First-principles data

Calculations on Ba4SrCaO6 (C2/m, monoclinic) with MACE-MPA-0 (machine-learned potential) yield a Voigt–Reuss–Hill shear modulus of 40.07 GPa, a Young's modulus (Voigt–Reuss–Hill average) of 101.0 GPa, a highest phonon frequency at q = 0 for the cell used in the calculation of 379.5 cm^-1, a polycrystalline Poisson's ratio ν (Hill average) of 0.261, a polycrystalline longitudinal sound velocity of 4.787 km/s and a polycrystalline transverse sound velocity of 2.723 km/s.
Calculations on a (010) slab of BaYCuSe3 (P21/m, monoclinic) (4.1 Å thin film) with HISS yield a conduction band minimum below the vacuum level of 2.61 eV.
With r2SCAN, we obtain for Nb incorporated on the Si sublattice (site 2 of 5) in 15R-silicon carbide (substitution level 1/20) a total magnetic moment per cell of 0.985 μB and a maximum local spin moment of 0.431 μB.
Calculations on a thin film exposing the (110) face of lithium chloride (approx. thickness 12 Å, Cu instead of the outermost Li) with HSE06 yield a conduction band minimum below the vacuum level of 3.10 eV.
With GW (G0W0@r2SCAN), we obtain for Fe incorporated on the Si sublattice in Bi2Si3O9 (P63/m, hexagonal) (substitution level 1/6) (remark: doubtful) a calculated widest DOS gap near the Fermi level EF of 2.378 eV.
With PBEsol, we obtain for a (110) slab of TaNbWRu (F-43m, cubic) (9.0 Å thin film) a surface energy σ of 3.01 J/m^2.
Calculations on a neutral F monovacancy (site 3 of 5) in Li3VOF5 (P1, triclinic) (30-atom supercell, referenced to the pure elements) with HSE06 (remark: doubtful: it includes the strain energy of another functional's geometry) yield a ΔEf of 5.14 eV.
With PBEsol, we obtain for Cr incorporated on the Mo sublattice in γ-sodium molybdate (substitution level 1/4) a calculated widest DOS gap near the Fermi level EF of 3.067 eV and a calculated HOMO-LUMO gap of 3.067 eV. In experiments on undoped Na2MoO4 (Fd-3m), the optical gap is 4.57 eV (absorption edge from [F(R)hv]^2 plot, UV-Vis diffuse reflectance).